| Formula | Case | Theory | Remark | Molecular adsorption energy, E(surface + molecule) − E(surface) − E(molecule) [eV] |
|---|---|---|---|---|
| TiN(111), with a full layer of O in the places of the next N, and H on one O in three, carrying the product of O-H* + Ru(tmm)(CO)3 → O-Ru(CO)3(tmm·H)* | H2 adsorbed, 0.93 nm² periodic slab model | rev-vdW-DF2//r2SCAN+rVV10 | not checked against measurements; the precursor's own reaction is doubtful; the reference surface relaxed to a lower form | -0.11 |
| bare W(110) | Mo(CO)6 adsorbed on a full inhibitor layer of aniline (bound by aniline → C6H6N* + ½ H2; 2.7 per nm²), 1.48 nm² cell | r2SCAN+rVV10 | not checked against measurements | -0.63 |